formula, space group, case, expt., method, result
AlGaS3, #36, -, -, r²SCAN+rVV10, density 3.28 g/cm³; energy above competing phases 5 meV/atom; cohesive energy 4.24 eV/atom
C-type La2O3, -, -, density = 5.898 g/cm³ (cubic); La2O3 (P-3m1): cohesive energy = 7.04 eV per atom, DFT-r2SCAN, density 5.88 g/cm³; energy above competing phases -443 meV/atom; cohesive energy 6.96 eV/atom
TiSi2O6, C2/c, -, -, DFT-r2SCAN, density 3.17 g/cm³; energy above competing phases 24 meV/atom; cohesive energy 6.55 eV/atom
Ag3SiO4, #15, -, -, DFT-r2SCAN, density 6.43 g/cm³; energy above competing phases 15 meV/atom; cohesive energy 4.30 eV/atom; states at Fermi level 0.43 per eV per atom
ZnIn2Te4, I-4, -, density = 5.82 g/cm³ (thiogallate), DFT-PBEsol, density 5.84 g/cm³; energy above competing phases -17 meV/atom
GdSrO2F, #62, -, -, DFT-r2SCAN, density 6.00 g/cm³; energy above competing phases 132 meV/atom; cohesive energy 6.07 eV/atom
Lu4SbAs3H, #8, nonmagnetic calculation, -, r²SCAN+rVV10, density 8.98 g/cm³; cohesive energy 4.85 eV/atom; states at Fermi level 0.171 per eV per atom
Zr10Pb3B16, P3m1, -, -, DFT-r2SCAN, density 7.64 g/cm³; energy above competing phases 35 meV/atom; cohesive energy 6.57 eV/atom; states at Fermi level 0.20 per eV per atom